Simulation summary

With DFT (r2SCAN), we obtain for Ge2BiSbS5 (space group Cm) (on the lattice of Ge2BiSbSe5) a calculated min. direct gap of 0.784 eV.
Calculations on RbGeSbBr6 (space group P312) (-1% uniaxial strain along [0001]) with DD-PBE0 yield a calculated min. direct gap of 4.218 eV.